| crystal | symmetry | theory | calculated VBM–CBM gap [eV] |
|---|---|---|---|
| BaCa₂NP | P4/mmm | hybrid DFT (HSE06) | 0.5 |